[DFT-PBEsol] chalcopyrite-type CuPN₂, uniaxial [001] strain of +0.8%: wavenumber of the lowest-lying optical phonon at the Brillouin zone centre (negative if imaginary) = 119.4 cm-1, mean κ_lat (T = 300 K) = 15.69 W/mK, 300 K lattice thermal conductivity (LTC) transverse to the c axis = 14.38 W/mK, lattice contribution to the c-axis thermal conductivity at 300 K = 18.30 W/mK, average κL at 300 K (isotopically pure) = 15.76 W/mK
[PET-MAD-S 1.6 (machine-learned potential)] ZrRuTe in F-43m, #216: wavenumber of the lowest-lying optical phonon at the Brillouin zone centre (negative if imaginary) = 180.1 cm-1